First-principles data

According to MVS, C6N4 (P21/c) (+0.8% biaxial strain in the (010) plane) (remark: doubtful) has a hole eff. mass (directional harmonic avg.) of 2.155 m_e.